r²SCAN+rVV10 gives a surface Ru atom (bonded to 6 Al and 4 Ru, and to C of the adsorbate; level with the adsorbate-free surface's top heavy atom) beside intact adsorbed COS on pristine RuAl (110) facet (areal coverage of 1.00 per square nanometer) (remark: at best metastable, as a reacted form is lower) a d_min(Ru–Al) of 2.57 Å, a distance from Ru to its farthest bonded Al neighbor of 2.72 Å, a minimum bond distance r_min(Ru–Ru) of 2.91 Å, an upper end of the Ru–Ru bond-length range of 2.97 Å and a ruthenium–carbon bond distance to the adsorbate of 1.98 Å.